Simulation summary

| compound | system | method | remark | result |
|---|---|---|---|---|
| silicon impurity at the (10-11)[1-210] symmetric tilt boundary in hexagonal close-packed ruthenium | one solute atom per 0.66 nm² | RPBE | only its sign in r2SCAN was checked against measurements | Δ(2γ_int) per solute atom in the Rice-Wang model, solute at its most stable site on either fracture surface (negative = embrittling) -0.53 eV |
| Ti at the coincidence-type interphase boundary between (111)-oriented Cu and (0001)-oriented, Ta-terminated trigonal Ta2N | one solute atom per 0.72 nm², matched at 13:9 surface cells, rotated by 13.9°, Ta2N strained by -1.2% and -1.2% | RPBE | the same calculation in r2SCAN missed its lab check; an idealized interface, with no sites tried inside the Ta2N; the conductor would break within itself first | Rice-Wang strengthening energy per solute atom (positive = strengthening, negative = embrittling), solute remaining on the Cu surface 0.26 eV |
| Bi impurity at the Σ5 (210)[001] symmetric tilt grain boundary in face-centered cubic Cu | one solute atom per 0.86 nm² | GGA-PBEsol | only its sign in r2SCAN was checked against measurements | Δ(2γ_int) per solute atom in the Rice-Wang model, solute at its most stable site on either fracture surface (negative = embrittling) -1.77 eV |
| Nb solute at the Σ17 (530)[001] symmetrical tilt GB in bcc Mo | one solute atom per 0.87 nm² | RPBE | only its sign in r2SCAN was checked against measurements | Rice-Wang strengthening energy per solute atom (positive = strengthening, negative = embrittling), solute left at its as-cleaved site 0.07 eV |
| Cl at the Ir Σ3 (112)[1-10] symmetric tilt GB (fcc) | one solute atom per 0.72 nm² | GGA-PBEsol | only its sign in r2SCAN was checked against measurements | Δ(2γ_int) per solute atom in the Rice-Wang model, solute at its most stable site on either fracture surface (negative = embrittling) -5.16 eV |
| Mn substituting for Co at the Σ11 (113)[1-10] symmetric tilt grain boundary in fluorite CoSi2 | one solute atom per 0.94 nm² | GGA-PBEsol | not checked against measurements; the fracture surfaces are metastable | Δ(2γ_int) per solute atom in the Rice-Wang model, solute at its most stable site on either fracture surface (negative = embrittling) -0.08 eV |
| sulfur segregated at the Rh(111)∥TiN(001) coincidence interface | one solute atom per 1.00 nm², matched at 16:11 surface cells, rotated by 4.3°, TiN strained by 2.4% and -0.8% | GGA-PBEsol | the same calculation in r2SCAN missed its lab check; an idealized interface, with no sites tried inside the TiN | Rice-Wang strengthening energy per solute atom (positive = strengthening, negative = embrittling), solute remaining on the Rh surface -2.09 eV |
| Co at the coincidence interface between Ru(0001) and β-Si3N4(0001) | one solute atom per 1.58 nm², matched at 25:3 surface cells, rotated by 30°, Si3N4 strained by 2.6% and 2.6% | RPBE | the same calculation in r2SCAN missed its lab check; an idealized interface, with no sites tried inside the Si3N4 | Rice-Wang strengthening energy per solute atom (positive = strengthening, negative = embrittling), solute remaining on the Ru surface 0.36 eV |
| Sb substituting for Si at the metastable form of the coincidence interface of Si-terminated NiSi2(111) with O-terminated α-quartz SiO2(0001) | one solute atom per 0.88 nm², matched at 7:4 surface cells, rotated by 19.1°, SiO2 strained by 2.4% and 2.4% | GGA-PBEsol | the same calculation in r2SCAN missed its lab check; an idealized interface, with no sites tried inside the SiO2; the partner has distorted; the clean interface may be only metastable; the fracture surfaces are metastable; the conductor would break within itself first; the bare oxygen-rich face may have a lower form | Rice-Wang change in work of separation per solute atom, solute on the NiSi2 fracture surface (negative if embrittling) -0.62 eV |
| Co at the coincidence interface of Ru(0001) with two sheets of graphene | one solute atom per 0.82 nm², matched at 13:16 surface cells, rotated by 13.9°, graphene strained by -1% and -1% | r²SCAN+rVV10 | the same calculation in r2SCAN missed its lab check; an idealized interface, with no sites tried inside the graphene | Rice-Wang cohesion enhancement per segregant atom on the graphene fracture face (negative values indicate embrittlement) 4.00 eV; change in the work of separation per area (solute on the graphene fracture surface) 0.78 J/m² |
| B at the Mo(110)/bcc Ta(110) coincidence interface | one solute atom per 0.63 nm², matched at 9:8 surface cells, rotated by 19.5°, Ta strained by 1.1% and 1.1% | RPBE | the same calculation in r2SCAN missed its lab check; an idealized interface, with no sites tried inside the Ta; an atom of the conductor has entered the other material | Rice-Wang strengthening energy per solute atom (positive = strengthening, negative = embrittling), solute remaining on the Mo surface -0.58 eV |
| Ru substituting for Ni at the (110) twin boundary in MnP-type NiSi | one solute atom per 0.68 nm² | RPBE | not checked against measurements; the fracture surfaces are metastable | Δ(2γ_int) per solute atom in the Rice-Wang model, solute at its most stable site on either fracture surface (negative = embrittling) 0.18 eV |
| interstitial O at the (103)[010] symmetric tilt grain boundary in C11b MoSi2 | one solute atom per 0.99 nm² | RPBE | not checked against measurements | Δ(2γ_int) per solute atom in the Rice-Wang model, solute at its most stable site on either fracture surface (negative = embrittling) -3.31 eV |
| hydrogen at the coincidence interface joining Ru(0001) to bcc Ta(110) | one solute atom per 0.76 nm², matched at 6:5 surface cells, rotated by 19.5°, Ta strained by 0.2% and -1.8% | r²SCAN | this method missed its lab check; an idealized interface, with no sites tried inside the Ta; the conductor would break within itself first | Rice-Wang strengthening energy per solute atom (positive = strengthening, negative = embrittling), solute remaining on the Ta surface -0.75 eV; solute-induced change in work of separation, with the solute on the Ta side after fracture -0.16 J m-2 |
| Cl substituting for Al at the coincidence interface of NiAl(110) with bcc Ta(110) | one solute atom per 0.70 nm², matched at 2:3 surface cells, rotated by 0°, Ta strained by 0.1% and 0.1% | r²SCAN | this method missed its lab check; an idealized interface, with no sites tried inside the Ta; the conductor would break within itself first | Rice-Wang change in work of separation per solute atom, solute on the NiAl fracture surface (negative if embrittling) -2.17 eV; ΔW_sep (solute on the NiAl fracture surface) -0.50 J m-2 |
| interstitial F atom at the Ru(0001)/CoSi2(111) coincidence interface with Si termination on the CoSi2 side | one solute atom per 0.86 nm², matched at 7:13 surface cells, rotated by 5.2°, Ru strained by 2% and 2% | r²SCAN | this method missed its lab check; an idealized interface, with no sites tried inside the Ru; the conductor would break within itself first | Rice-Wang change in work of separation per solute atom, solute on the CoSi2 fracture surface (negative if embrittling) -3.20 eV; ΔW_sep (solute on the CoSi2 fracture surface) -0.60 J m-2 |
| Cl substituting for Al at the RuAl(110)/Si-terminated 3C-SiC(111) coincidence interface | one solute atom per 1.64 nm², matched at 13:20 surface cells, rotated by 16.1°, SiC strained by 0.8% and -1.3% | RPBE | the same calculation in r2SCAN missed its lab check; an idealized interface, with no sites tried inside the SiC | Rice-Wang change in work of separation per solute atom, solute on the RuAl fracture surface (negative if embrittling) -1.31 eV |
| RuAl (CsCl prototype), Σ3 (112)[1-10] symmetric tilt grain boundary, Ag on Al site | one solute atom per 0.87 nm² | GGA-PBEsol | not checked against measurements; a lower, rearranged form isn't counted | Δ(2γ_int) per solute atom in the Rice-Wang model, solute at its most stable site on either fracture surface (negative = embrittling) -0.78 eV |
| interstitial C at the Σ5 (210)[001] symmetric tilt grain boundary in L12 Al3Sc | one solute atom per 1.12 nm² | RPBE | not checked against measurements | Δ(2γ_int) per solute atom in the Rice-Wang model, solute at its most stable site on either fracture surface (negative = embrittling) -0.58 eV |
| interstitial B at the metastable form of the coincidence interface of Al-terminated θ-CuAl2(001) with N-terminated WC-type TaN(0001) | one solute atom per 1.08 nm², matched at 3:15 surface cells, rotated by 15°, TaN strained by 0.1% and -3.7% | RPBE | the same calculation in r2SCAN missed its lab check; an idealized interface, with no sites tried inside the TaN; the clean interface may be only metastable; a lower structure may exist; the fracture surfaces are metastable; the conductor would break within itself first | Rice-Wang change in work of separation per solute atom, solute on the CuAl2 fracture surface (negative if embrittling) -0.18 eV |
| Cl substitution for W at the (114)[1-10] symmetric tilt GB in C11b-type WSi2 | one solute atom per 0.82 nm² | r²SCAN | not checked against measurements | Δ(2γ_int) per solute atom in the Rice-Wang model, solute at its most stable site on either fracture surface (negative = embrittling) -5.03 eV; change in work of separation per unit area (solute at its most stable site on either fracture surface) -0.99 J m-2; FS segregation energy of the solute from a substitutional site in bulk WSi2, minimum-energy site on either fracture surface (negative = bound) -7.38 eV |
| Cl at the coincidence interface of Mo(110) with TiN(001) | one solute atom per 0.84 nm², matched at 12:10 surface cells, rotated by 26.2°, TiN strained by -1.9% and -4.1% | r²SCAN | this method missed its lab check; an idealized interface, with no sites tried inside the TiN; the fracture surfaces are metastable | Rice-Wang change in work of separation per solute atom, solute on the TiN fracture surface (negative if embrittling) -3.08 eV; ΔW_sep (solute on the TiN fracture surface) -0.59 J m-2 |
| B at the Cu(111)/Ru(0001) coincidence interface | one solute atom per 0.72 nm², matched at 13:12 surface cells, rotated by 16.1°, Ru strained by -2.7% and -2.7% | GGA-PBEsol | the same calculation in r2SCAN missed its lab check; an idealized interface, with no sites tried inside the Ru; the conductor would break within itself first | Rice-Wang strengthening energy per solute atom (positive = strengthening, negative = embrittling), solute remaining on the Ru surface 0.22 eV |
| interstitial H at the coincidence interface of RuAl(110) with Ti-terminated TiN(111) | one solute atom per 1.64 nm², matched at 13:21 surface cells, rotated by 11.3°, TiN strained by 1.7% and -1.2% | GGA-PBEsol | the same calculation in r2SCAN missed its lab check; an idealized interface, with no sites tried inside the TiN; the conductor would break within itself first | Rice-Wang change in work of separation per solute atom, solute on the TiN fracture surface (negative if embrittling) -0.97 eV |